DFT results

bare Mo(110), reaction C2H5O* → C2H4O + H* at a full inhibitor layer of ethanol (bound by EtOH → C2H5O* + ½ H2; 5.9 per nm²), 1.54 nm² cell by rev-vdW-DF2//r²SCAN+rVV10 (remark: r2SCAN+rVV10 missed its lab check on layers' densities and losses) => largest barrier from a minimum on the path itself 0.71 eV, desorption energy of the gaseous product 1.44 eV